| compound | space group | system | method | remark | result |
|---|---|---|---|---|---|
| Ge2 Na5 | R$\bar{3}$m, rhombohedral | - | PBEsol | - | enthalpy of formation -0.05 eV/atom |
| WNbGeSi3 | P4/mmm | - | vdW-DF-cx | - | mean atomic volume 14.4 Å^3/atom |
| Mn1 Nb3 Ta2 | R$\bar{3}$m, rhombohedral | - | HSE06 | - | mean atomic volume 17.1 Å^3/atom |
| Ag4 Al3 | Immm, orthorhombic | - | PBEsol | - | DOS within ~0.2 eV of E$_{F}$ 0.267 states/eV per atom |
| N2 Sc3 | R$\bar{3}$m, rhombohedral | - | LDA | - | DOS within ~0.2 eV of E$_{F}$ 0.595 states/eV per atom |
| ScAlF6 | R-3 | - | PBEsol | - | average ε$_{∞}$ 2.095; mean long-wavelength refractive index 1.447; birefringence (n$_{e}$ − n$_{o}$) 0.000 |
| TaTi2Mo9 | Immm | - | PET-OMat-S (machine-learned potential) | - | aggregate shear-wave velocity V$_{S}$ 2.695 km/s; θ$_{D}$ from the mean sound velocity 358.8 K |
| As1 Ba1 K1 | F$\bar{4}$3m, cubic | - | WC | - | mean atomic volume 38.4 Å^3/atom |
| Ag1 Rb1 Se1 | P4/nmm, tetragonal | - | PET-MAD-S 1.6 (machine-learned potential) | - | C44 11.11 GPa; Poisson's ratio ν$_{H}$ in the Hill approximation 0.296; longitudinal acoustic velocity (polycrystalline average) 2.894 km/s; aggregate shear-wave velocity V$_{S}$ 1.559 km/s; θ$_{D}$ from the mean sound velocity 170.1 K |
| As1 C1 Ti2 | R$\bar{3}$m, rhombohedral | - | PBEsol | - | mean atomic volume 13.1 Å^3/atom |
| Si1 Sr1 Zn1 | P6$_{3}$/mmc, hexagonal | - | HSE06 | - | enthalpy of formation -0.45 eV/atom |
| LiCd2GaS4 | I-42m | +3% biaxial strain in the (001) plane, other dimensions held | HSE03 | without LO-TO splitting | ω$_{max}$(Γ) 320 cm⁻¹ |